PET-OMat-S (machine-learned potential) run on Zr4SiC2 [P21/m], neutral interstitial C (C(i)), 28-atom cell, μi = μi(pure element) finished: formation enthalpy = 0.20 eV
r²SCAN run on MgZnSiO4 [Pmc21], neutral Zn-on-Mg antisite, 28-atom cell, from the pure elements finished: formation enthalpy = 2.86 eV
r2SCAN+SOC run on Mg-Ag-Ga compound Mg2AgGa8 [P4/mmm], neutral antisite Ag on the Ga sublattice (Ag(Ga)) (site 2 of 3), 33-atom cell, μi = μi(pure element) (remark: doubtful: it includes the strain energy of another functional's geometry) finished: formation enthalpy = -0.14 eV
WC run on Ba4PdZn3 [Pmm2], neutral Pd vacancy, 32-atom cell, from the pure elements (remark: doubtful: it includes the strain energy of another functional's geometry) finished: formation enthalpy = 2.05 eV
vdW-DF3-opt2 run on titanium vanadium germanide Ti2VGe6 [C222], neutral vacant Ge site (Va(Ge)) (next to 5 Ge, 4 Ti and 1 V), 36-atom cell, μi = μi(pure element) (remark: doubtful: it includes the strain energy of another functional's geometry) finished: formation enthalpy = 1.87 eV
GGA-PBEsol run on Hf-V-Pt compound Hf2V3Pt [R-3m], neutral antisite Pt on the vanadium sublattice (Pt(V)), 24-atom cell, μi = μi(pure element) finished: formation enthalpy = -1.32 eV
HSE run on TiSiO4 [F-43m], neutral Ti-on-Si antisite, 24-atom cell, from the pure elements (remark: doubtful: it includes the strain energy of another functional's geometry) finished: formation enthalpy = -0.36 eV
GGA-PBEsol run on zinc chromium aluminum selenide Zn2Cr3AlSe8 [R-3m], neutral vacant Zn site (Va(Zn)), 28-atom cell, μi = μi(pure element) finished: formation enthalpy = 1.83 eV
SCAN+rVV10 run on ytterbium cadmium sulfide Yb2CdS4 [I41/amd], neutral vacant Cd site (Va(Cd)), 28-atom cell, μi = μi(pure element) (remark: doubtful: it includes the strain energy of another functional's geometry) finished: formation enthalpy = 4.48 eV
PET-OMAD-S+D3(BJ) (machine-learned potential) run on ordered GaTe0.125Se0.75S0.125 [P3m1], neutral vacant Ga site (Va(Ga)) (site 6 of 8), 48-atom cell, μi = μi(pure element) finished: formation enthalpy = 1.17 eV
PBEsol+D3 run on HgSe (mercuric selenide) [Pnma], neutral antisite Se on the Hg sublattice (Se(Hg)), 32-atom supercell, Hg-rich conditions (remark: doubtful: it includes the strain energy of another functional's geometry) finished: formation enthalpy = 1.46 eV
HSE run on tantalum tungsten tin sulfide TaW2SnS8 [Imm2], neutral interstitial Li atom (Li(i)), 24-atom cell, μi = μi(pure element) (remark: doubtful: it includes the strain energy of another functional's geometry) finished: formation enthalpy = -1.67 eV
vdW-DF-C09 run on barium silver arsenide Ba8AgAs5 [I-4], neutral antisite Ag on the As sublattice (Ag(As)) (site 2 of 2), 28-atom cell, μi = μi(pure element) (remark: doubtful: it includes the strain energy of another functional's geometry) finished: formation enthalpy = 3.21 eV
GGA-PBEsol run on MgIn2Se4 (magnesium indium selenide) [P-42m], neutral vacant In site (Va(In)), 28-atom cell, μi = μi(pure element) finished: formation enthalpy = 3.40 eV
GGA-PBEsol run on magnesium platinum silicide MgPt2Si2 [C2/m], neutral antisite Pt on the Mg sublattice (Pt(Mg)), 30-atom cell, μi = μi(pure element) finished: formation enthalpy = 1.39 eV
N12 run on InGaAsSb [Pmm2], neutral As-on-Ga antisite (site 1 of 3), 24-atom cell, from the pure elements (remark: doubtful: it includes the strain energy of another functional's geometry) finished: formation enthalpy = 1.37 eV
r²SCAN run on ordered In0.25Al0.75P0.75As0.25 [R3m], neutral vacant In site (Va(In)), 32-atom cell, μi = μi(pure element) (remark: doubtful) finished: formation enthalpy = 4.21 eV
r²SCAN run on Hf-Pd-Al compound Hf3Pd2Al7 [C2/m], neutral antisite Pd on the Hf sublattice (Pd(Hf)) (20-fold site), 36-atom cell, μi = μi(pure element) finished: formation enthalpy = 1.91 eV
SG4 run on palladium silver selenide Pd7AgSe2 [I4/mmm], neutral vacant Pd site (Va(Pd)) (12-fold site), 30-atom cell, μi = μi(pure element) (remark: doubtful: it includes the strain energy of another functional's geometry) finished: formation enthalpy = 1.62 eV
GGA-PBEsol run on calcium indium nitride Ca9In4N [P-1], neutral vacant Ca site (Va(Ca)) (13-fold site), 28-atom cell, μi = μi(pure element) finished: formation enthalpy = 1.66 eV
HSE run on Ca6Ge2O [P21/c], neutral interstitial N atom (N(i)), 36-atom cell, μi = μi(pure element) (remark: doubtful: it includes the strain energy of another functional's geometry) finished: formation enthalpy = -2.94 eV
HSE run on Hf-Co-Cu-Al compound Hf2CoCu3Al2 [P3m1], neutral vacant Co site (Va(Co)), 32-atom cell, μi = μi(pure element) (remark: doubtful: it includes the strain energy of another functional's geometry) finished: formation enthalpy = 1.24 eV
HSE run on Ti4SnN2O [P-6m2], neutral vacant Ti site (Va(Ti)) (3-fold site), 32-atom cell, μi = μi(pure element) (remark: doubtful: it includes the strain energy of another functional's geometry) finished: formation enthalpy = 1.87 eV
MS0 run on Hf2TiGeO8 [P2/m], neutral vacant O site (Va(O)) (next to 1 Ge and 2 Hf), 24-atom cell, μi = μi(pure element) (remark: doubtful: it includes the strain energy of another functional's geometry) finished: formation enthalpy = 5.43 eV
r²SCAN run on Ba-Au-Cu compound BaAu8Cu4 [C2/m], neutral antisite Au on the Cu sublattice (Au(Cu)), 26-atom cell, μi = μi(pure element) finished: formation enthalpy = -0.02 eV
LAK run on Mg-Ta-Ir compound MgTaIr2 [P4/mmm], neutral antisite Mg on the Ir sublattice (Mg(Ir)), 32-atom cell, μi = μi(pure element) (remark: doubtful: it includes the strain energy of another functional's geometry) finished: formation enthalpy = 1.64 eV
GGA-PBEsol run on molybdenum tin selenide Mo6SnSe8 [R-3], neutral interstitial Mo (Mo(i)), 30-atom cell, μi = μi(pure element) finished: formation enthalpy = 1.18 eV
MS0 run on Mg-Sc-Ru-Ga compound MgSc4RuGa2 [R-3m], neutral antisite Ga on the Ru sublattice (Ga(Ru)), 32-atom cell, μi = μi(pure element) (remark: doubtful: it includes the strain energy of another functional's geometry) finished: formation enthalpy = -0.26 eV
PET-OMat-S (machine-learned potential) run on La-Ag-Ga-Al compound La2Ag3GaAl4 [P-4m2], neutral vacant La site (Va(La)), 30-atom cell, μi = μi(pure element) finished: formation enthalpy = 3.56 eV
r²SCAN run on CrAl [Fd-3m], neutral Cr vacancy, 32-atom cell, Cr-rich finished: formation enthalpy = 2.14 eV
GGA-PBEsol run on strontium hafnium nitride SrHf3N4 [P63/mmc], neutral interstitial Sr (Sr(i)), 48-atom cell, μi = μi(pure element) finished: formation enthalpy = 9.38 eV
GGA-PBEsol run on TaMn2Ga [Fm-3m], neutral H interstitial, 32-atom cell, from the pure elements finished: formation enthalpy = 0.36 eV